DFT results

Formula & Functional & Remark & Result \\
\hline
β-Al0.25Ga1.75O3/β-Al0.5In0.25Ga1.25O3 on β-Ga2O3(001) & a dielectric-dependent hybrid with spin–orbit coupling & - & electron barrier from the first layer into the second 0.00322 eV; calculated first layer's gap 5.23 eV; calculated second layer's gap 5.16 eV \\
junction between In$_{0.25}$Al$_{0.1875}$Ga$_{0.5625}$As and Al$_{0.4375}$Ga$_{0.5625}$As$_{0.75}$Sb$_{0.25}$, strained to GaAs (001) & HSE06 with spin–orbit coupling & - & electron barrier from the first layer into the second 0.371 eV; hole barrier from the first layer into the second -0.182 eV; calculated first layer's gap 1.26 eV; calculated second layer's gap 1.45 eV \\
cubic GaP (110)/cubic C (110) interface, lattice match 2 & r²SCAN+rVV10 with HSE06 band edges & - & valence offset (film less substrate) 0.172 eV; conduction offset (film less substrate) -2.92 eV \\
film of rhombohedral Bi$_4$Se$_3$ (0001) on orthorhombic BaBr$_2$ (001) & r²SCAN+rVV10 with HSE06 band edges & this method failed a lab check: a barrier's change between two metals on one substrate & electron barrier 2.87 eV; hole barrier 2.32 eV \\
Sb (0001) on orthorhombic perovskite-structured NaTaO$_3$ (001) & r²SCAN+rVV10 with HSE06 band edges & - & electron barrier 0.628 eV \\
junction between SrGeO$_3$ and Na$_{0.5}$Ag$_{0.5}$TaO$_3$, strained to SrGeO$_3$ (001) & a dielectric-dependent hybrid with spin–orbit coupling & this method failed a lab check: barrier for electrons & electron barrier from the first layer into the second 1.28 eV \\
spinel Co$_3$O$_4$ (100) grown on tetragonal BaTiO$_3$ (100) & r²SCAN+rVV10 & - & work of separation 2.41 J/m²; shortest distance across 1.78 Å; interface dipole -0.599 eV \\
rhombohedral KErTe$_2$ (10$\bar{1}$4)/cubic GaAs (110) interface & r²SCAN+rVV10 with HSE06 band edges & 4f levels left out & valence offset (film less substrate) -0.212 eV; conduction offset (film less substrate) 0.128 eV \\
Sb/Ga$_2$AsP (110) interface & r²SCAN with HSE06 band edges & this method failed a lab check: a barrier's change between two contacts on one III–V crystal; this method failed a lab check: a barrier's change between two nitrides or other such compounds on Si or Ge & electron barrier 1.02 eV; hole barrier 0.789 eV \\
hexagonal Pt$_2$Si$_3$ (10$\bar{1}$0) grown on cubic InP (110) & r²SCAN+rVV10 & - & shortest distance across 2.21 Å; interface dipole 0.405 eV \\
I4/mcm Ba3TiS5(001) on F-43m InP(100) & r²SCAN+rVV10 & - & shortest distance across 2.54 Å \\
pyrochlore La$_2$Zr$_2$O$_7$ (110) grown on pyrochlore Ca$_2$Ta$_2$O$_7$ (110) & r²SCAN+rVV10 & - & work of separation 3.10 J/m²; shortest distance across 1.96 Å; interface dipole -1.04 eV \\
film of fcc Pt (100) on tetragonal BiOF (001) & r²SCAN+rVV10 with HSE06 band edges & this method failed a lab check: a barrier's change between two metals on one substrate & electron barrier 1.67 eV; hole barrier 2.53 eV \\
hexagonal Ru (0001) grown on orthorhombic AlTaO$_4$ (010) & r²SCAN+rVV10 & - & shortest distance across 2.15 Å; interface dipole 1.25 eV \\
fcc Au (111) grown on tetragonal CuAlS$_2$ (110), lattice match 2 & r²SCAN+rVV10 & - & shortest distance across 2.47 Å; interface dipole 0.0362 eV \\
film of α-Al (110) on chalcopyrite ZnSnSb$_2$ (110), lattice match 3 & r²SCAN+rVV10 with HSE06 band edges & this method failed a lab check: a barrier's change between two metals on one substrate & electron barrier 0.311 eV; hole barrier 0.0507 eV \\